1. MoPt (space group Pmma), (001) surface, 4.9 Å film: DFT-PBEsol mean distance to the closest neighbouring atom 2.692 Å, z_max − z_min of the slab's atomic positions 2.982 Å, closest atom–atom distance 2.692 Å
2. trigonal dipalladium silicide (Pd₂Si) (space group P31m), neutral palladium antisite on the silicon site (site 2 of 2), Si-rich environment, 27 atoms per supercell: DFT-PBE (remark: doubtful: it includes the strain energy of another functional's geometry) energy of formation 5.32 eV
3. LiAuF6 (space group R-3), Ag substituting for Au, 1 in 4: DFT-r2SCAN lattice parameter c 13.62 Å, mean distance between the dopant and its 6 nearest neighbours 1.896 Å, ΔV_atom/V_atom -0.420 %
4. VBr3 (space group R-3): DFT-HSE06 maximum site-projected spin moment 1.911 Bohr magnetons